First-principles data

Crystal  Symmetry  Case  Method  Remark  Result
ZrHfSe<sub>4</sub>(100) surface  No. 119  slab thickness = 5.3 Å  HSE06 hybrid DFT  -  E<sub>vac</sub> − E<sub>VBM</sub> 6.4 eV
monoclinic Nb<sub>6</sub>C<sub>5</sub>(110) surface  -  slab thickness = 13.6 Å  DFT (PBE)  -  surface energy γ 2.7 J m⁻²
CoPtGeSi  Pmn21  (100) surface, 3.5 Å film  optB86b-vdW  -  DOS near E<sub>F</sub> (about ±0.2 eV) 0.633 states/eV per atom
Ca<sub>2</sub>CuO<sub>3</sub>  No. 71  -  DFT (PBEsol)  -  DOS near E<sub>F</sub> (about ±0.2 eV) 0.117 states/eV per atom
anti-ThCr2Si2-type Ce2BiO2  I4/mmm  (101) surface, 3.9 Å film  DFT (PBE)  -  surface energy γ 0.7 J m⁻²
thortveitite-type In<sub>2</sub>Si<sub>2</sub>O<sub>7</sub>(110) surface  -  slab thickness = 15.4 Å  PW91  -  calculated min. direct gap 2.614 eV
WP(100) surface  No. 109  slab thickness = 6.4 Å  DFT (PBEsol)  -  average nearest-neighbor distance 2.380 Å; distance between the top and bottom atomic planes of the slab 5.091 Å; minimum interatomic distance 2.257 Å
GaVC2  No. 160  point defect Ge_V, sublattice concentration 1/7  DFT (PBE)  -  substitutional energy 1.8 eV
Cu<sub>2</sub>InAlO<sub>4</sub>  No. 10  V<sub>Cu</sub> (q = 0) (site 1 of 2), 32-site supercell, all Δμ = 0 relative to the elemental phases  vdW-DF  -  E<sub>f</sub> 1.1 eV
InGaAl2Sb4  P222  Cd substituting for Al (6-fold site), 1 in 8  DFT (PBEsol)  -  DOS near E<sub>F</sub> (about ±0.4 eV) 0.373 states/eV per atom
Ge2SiN4  P21/m  (010) surface, 7.5 Å film  DFT (PBE)  -  E<sub>vac</sub> − E<sub>VBM</sub> 5.8 eV
Ge<sub>4</sub>SSe<sub>3</sub>  No. 26  atomically thin sheet, number of layers: 2  rev-vdW-DF2  -  average nearest-neighbor distance 2.521 Å; distance between the outermost atomic planes 8.125 Å; average spacing between neighboring layers 5.466 Å
GeSi<sub>5</sub>  No. 44  -  PBE0@PBE  -  calculated energy gap 1.7 eV
InGa<sub>2</sub>Al<sub>3</sub>N<sub>6</sub>  No. 156  V<sub>Ga</sub> (q = 0) (site 1 of 2), 36-site supercell, all Δμ = 0 relative to the elemental phases  DFT (PBEsol)  -  E<sub>f</sub> 7.1 eV
Ti<sub>2</sub>W<sub>3</sub>(100) surface  No. 12  slab thickness = 6.4 Å  rev-vdW-DF2  -  work function Φ 4.6 eV
Ru<sub>3</sub>Pt(100) surface  No. 44  slab thickness = 6.8 Å  DFT (PBEsol)  -  surface energy γ 3.3 J m⁻²
1T-HfSe2  P-3m1  sheet, 5 layers  DFT-LDA  -  E<sub>vac</sub> − E<sub>VBM</sub> 5.5 eV
B2 AgCd(110) surface  -  slab thickness = 11.7 Å  DFT (PBEsol)  -  work function Φ 4.6 eV
MoW<sub>2</sub>S<sub>3</sub>Te<sub>3</sub>  -  atomically thin sheet  DFT (PBE)  -  mean 2D Young's modulus 106.9 N/m
Nb2W3Mo2  C2/m  (001) surface, 14.0 Å film  DFT (PBE)  doubtful: it includes the strain energy of another functional's geometry  surface energy γ 3.6 J m⁻²
InGaNAs  P3m1  (11-20) surface, 3.7 Å film  optB86b-vdW  -  E<sub>vac</sub> − E<sub>VBM</sub> 5.4 eV
WMo(010) surface  No. 74  slab thickness = 4.4 Å  DFT (PBEsol)  -  work function Φ 4.6 eV
Ge<sub>3</sub>Si<sub>3</sub>N<sub>8</sub>  No. 6  O<sub>N</sub> (site 6 of 8), 12.5% O doping  DFT (PBEsol)  -  lattice parameter a 7.726 Å; lattice constant b 3.022 Å; cell parameter along the c axis 7.910 Å; mean dopant–neighbour distance over the 3 closest atoms 1.912 Å; relative variation of the volume per atom 1.351 %
LiSbSn<sub>2</sub>O<sub>6</sub>  No. 146  Li<sub>Sn</sub> (q = 0) (site 1 of 2), simulation box of 30 atoms  DFT-LDA  doubtful  net spin magnetization integrated over the cell 0.092 μB; highest spin magnetic moment among all atomic sites 0.024 μB